Simulation summary

We ran r²SCAN on the (1 1 0) face of ScIr₂In (Fm3̄m, no. 225) and found that its surface energy is 1.77 J/m2.